{"formula": "RuNiAl₂(110) surface", "sg": "P4/mmm", "case": "film 6.3 angstroms in thickness", "xc": "LDA", "work function [eV]": 5.06}
{"formula": "HfTaS3Se", "sg": "P3m1", "case": "neutral H interstitial, 24-atom cell, from the pure elements", "xc": "r²SCAN", "remark": "doubtful: it includes the strain energy of another functional's geometry", "defect formation energy [eV]": 0.37}